Simulation summary

1. ordered Hf0.5Zr0.5C (R-3m, #166), neutral antisite Zr on the Hf sublattice, 28-site supercell, all Δμ = 0 relative to the elemental phases: r2SCAN+SOC (remark: doubtful: it includes the strain energy of another functional's geometry) formation energy 0.16 eV
2. Sb6Se2Te7 (C2/m, #12): PET-OMat-S+D3(BJ) (machine-learned potential) bulk modulus 33 GPa